Computed values

Compound, Symmetry, Case, Functional, Remark, Result
GaAs (F-43m) at a substitutional Ge doping level of 6.9×10²⁰ cm⁻³ (As-site dopant fraction x = 3.12%), -, "periodic array of neutral dopants, at the undoped r2SCAN lattice, no spin-orbit coupling", TASK on r2SCAN geometries, not checked against measurements, hole Fermi energy (Ev − EF) with the acceptors replaced by host atoms and their holes compensated by jellium 0.235 eV
SnEt4 adsorbed on α-cristobalite SiO2(101) with 4.9 single silanols per nm², -, "coverage 0.61 per nm², intact", HSE06-D3//r2SCAN+rVV10, the same calculation in r2SCAN+rVV10 missed its lab check, binding energy to the surface (negative if bound) -0.76 eV
"atomic S adsorbed on hydroxylated α-Al2O3(0001), with 15.3 bridging OH per nm²", -, coverage 0.73 per nm², r2SCAN+rVV10, -, "Q_Bader(adsorbate), net -0.21 e; vacuum level shift ΔE_vac due to adsorption 0.68 eV; absolute net spin population of the adsorbate from Hirshfeld analysis 0.00 Bohr magnetons"
"pentane-2,4-dionate on the Mo(111) surface", -, "1.2 nm² cell, acac: acetylacetonate", rev-vdW-DF2, -, "surface work function at 3.3 adsorbates/nm² 3.30 eV; adsorbate Bader charge, averaged over the adlayer, at 3.3 adsorbates/nm² -1.42 e; surface work function at 4.2 adsorbates/nm² 3.13 eV; adsorbate Bader charge, averaged over the adlayer, at 4.2 adsorbates/nm² -1.11 e"
"bare, unpassivated amorphous InGaZnO₄", -, "C atom (in C5HF6O2; bonded to O and 2 C; one of 2 alike) of reacted hexafluoroacetylacetone (enol) (split into C5HF6O2 (on In and Zn) and H (on O)), coverage 0.86 per nm²", HSE06 ΔSCF on r2SCAN+rVV10 geometries, "not checked against measurements; one small patch, and a learned potential made the glass; other products may be lower; less sure, as electrons probably drifted into a level that the hole pulls down", "C 1s binding energy shift relative to C bonded to O and 2 C in gas-phase Hhfac (heavy-atom neighbors at 1.23, 1.43 and 1.54 Å) -0.84 eV"
scission of the Si–Si bond in the Si native oxide model cluster SiH(OSiH₃)(SiH₃)-SiH₃ by aqueous HF₂⁻, -, "3 further explicit waters, etchant at 1 mol/L, associative path", PBE0-D3(BJ)/SMD//B3LYP-D4, "this method missed its lab check; rough, as its top isn't a saddle", activation free energy at 25 °C (largest rise from the reactants or any earlier minimum) 85.9 kJ mol⁻¹; log10 of the per-bond transition state theory rate in s⁻¹ at 25 °C in 1 M etchant -2.3
"hydroxylated ZrO₂ (monoclinic) (-111), 4.5 bridging OH/nm^2", -, "reaction O-H* + (O)2Zr(NMe2)2* → (O)3Zr(NMe2)* + HNMe2 (later ligand exchange; following O-H* + Zr(NMe2)4 → O-Zr(NMe2)3* + HNMe2 and then O-H* + O-Zr(NMe2)3* → (O)2Zr(NMe2)2* + HNMe2; the grafted Zr is bonded to four O of the surface), 1.33 nm² cell", HSE06-D3(BJ)//r2SCAN+rVV10, not checked against measurements; may be largely strain; the initial surface has a lower form, "reaction energy including product desorption 1.58 eV; ΔE(ads. products), pre-desorption reaction energy -0.07 eV"
monoclinic HfO2, P21/c, "C on O's site next to Sr on Hf's site, charge -1, at a 3-fold site of O, C1 symmetry, local vibrational mode: the only one, mainly a stretch of O-C", DFT (r2SCAN), "its lab check passed, but had no case like this", Δω_harm (¹²C→¹³C at defect C) -24.0 1/cm; ¹⁶O → ¹⁸O isotope shift of the harmonic frequency for an O atom 1.48 Å from the defect C atom -10.0 1/cm
IrAl, Pm-3m, "Cl trapped at a vacancy of Ir, Cl next to 8 Al and 1 Ir, including the vacancy's formation, Cl taken from Cl2 gas, removed Ir referred to the pure element", PBEsol on rescaled r2SCAN geometries, "not checked against measurements; the real crystal is probably full of vacancies, unlike this ideal one", dissolution energy neglecting zero-point vibrations 3.88 eV; ZPE-corrected solution energy (ZPE from r2SCAN) 3.90 eV
"amorphous multicomponent oxide with In, Ga and Zn cations in a mole ratio of 10:1:1", -, "O atom (bonded to 3 In and 1 Ga; 3.49 Å from the defect) at interstitial H (charge -1; as a hydroxyl; nearest metals In at 2.6 Å, Ga at 2.6 Å, Ga at 2.8 Å, In at 2.8 Å and In at 3.1 Å)", LAK on r2SCAN geometries, "such values missed their lab check; a learned potential made the glass; it may ionize in a larger cell; metals trap two of the electrons, and in HSE06 such forms are almost never as stable as charge +1; includes a lasting rearrangement of the glass", oxygen-17 quadrupolar coupling C_Q 1.82 MHz
otherwise adsorbate-free AlN(10-10) surface, -, "reaction NH3(g) + H* → NH2* + H2(g) (exchange with a surface group; the molecule's H atom bonds to the surface group's H atom, and the rest of the molecule stays on the surface) at a surface Al atom, 1.23 nm² cell", rev-vdW-DF2//r2SCAN+rVV10, not checked against measurements, "adsorption energy before reaction (negative if bound) -1.96 eV; reaction energy with both reactants and products at infinite separation -0.77 eV; reaction energy to the adsorbed product state, referenced to the separated reactants, before desorption -0.98 eV; desorption energy E_des (gaseous product) 0.21 eV"
isolated neutral Ni–Cd atom pair, -, "lowest electronic state found, the interaction energy over the bare nuclei's repulsion", scalar-relativistic r2SCAN, not checked against measurements, screening function at an interatomic distance of 0.3 Å 0.131; screening function at an interatomic distance of 0.35 Å 0.103; screening function at an interatomic distance of 0.4 Å 0.0818; screening function at an interatomic distance of 0.45 Å 0.0663; screening function at an interatomic distance of 0.5 Å 0.0534; screening function at an interatomic distance of 0.6 Å 0.0336
Ni_6/NH-TiN(111) (full NH layer on the next N sites), -, lowest heaped or upright form, r2SCAN+rVV10, an idealized termination, "shortest Ni-Ni distance in the cluster 2.20 Å; d_min to surface H 1.87 Å; cluster net charge from Bader analysis 1.62 e; ms of the cluster (Hirshfeld, net) 4.4 Bohr magnetons; adhesion energy of the cluster to the support, without cluster relaxation energy (positive = attractive) 7.42 eV"
bond scission of adsorbed SiF₃CH₃ that gives CH₃* and SiF₃* on Si-terminated MoSi₂(112) with the tetragonal crystal structure, -, -, harmonic transition-state theory on RPBE//rev-vdW-DF2, -, "log₁₀(k_−1/s⁻¹), reverse step, per site with θ = 1 for each reacting adsorbate, T = 300 °C -10.5; log10 of the reactive sticking coefficient at 300 °C -20.8"
an O vacancy near the interface of amorphous HfO2 on amorphous In2O3, -, "0.3 Å into the amorphous In2O3 from interface 2, at a site bonded to 2 Hf + 2 In", HISS, one site in one model; shallow levels aren't counted; the defect moves or rebonds away from this site; a lower structure may be missing, stable charge state q for any EF in the a-In₂O₃ gap 2 e
amorphous InZnO_x (In/Zn = 1/2), -, "O atom (neighbours Zn at 1.92 Å (which has 4 O), Zn at 1.95 Å (4 O), In at 2.09 Å (6 O); 3.96 Å from the defect) at an O vacancy (charge 0; the missing O was bonded to 2 In and 2 Zn; nearest metals In at 1.5 Å, Zn at 1.9 Å, In at 2.6 Å, Zn at 3.0 Å and Zn at 3.0 Å)", r2SCAN ΔSCF, not checked against measurements; a learned potential made the glass, O 1s core-level shift (CLS) from the mean O binding energy in the pristine film -0.67 eV